Task: estimate the SCAN result for AuAlSiSe4 in I-4.
Answer: E_form -0.53 eV atom⁻¹

Q: What does DFT-r2SCAN give for CaIr2In9 in P6/mmm (on the lattice of BaIr2In9)?
A: The nearest-neighbor distance averaged over all atoms is 2.861 Å and the average Ca-site bond length (20 nearest neighbors) is 4.075 Å.